First-principles data

1. amorphous SiO2 surface bearing 4.1 OH groups per nm², CF3COOH adsorbed, 1.45 nm² supercell: HSE06-D3(BJ)//r²SCAN+rVV10 (remark: not checked against measurements; one patch of a glass that a learned potential made; the slab has a lower form) molecular ΔE_ads (negative for binding) -0.98 eV